DFT results

HSE06 hybrid DFT predicts that Tl2Li3I5 (C2/m, #12) has an average bond length from Tl to its 7 closest atoms of 3.616 angstrom.